* Al2RhRu(110) slab (P4/mmm, tetragonal), 8.4 Å thin film: BLYP (remark: doubtful: it includes the strain energy of another functional's geometry) surface energy 1.48 J/m²
* Mo4W(110) slab (I4/m, tetragonal), 9.9 Å thin film: DFT-r2SCAN (remark: doubtful: it includes the strain energy of another functional's geometry) surface energy 3.32 J/m²